Computed values

r²SCAN predicts that Ir interstitial in a-HfO<sub>2</sub> (charge state -1, averaged over the lowest-energy site in each cell) (remark: this method missed its lab check; a learned potential made the glass) has a distance from Ir to its nearest atom of 2.02 Å.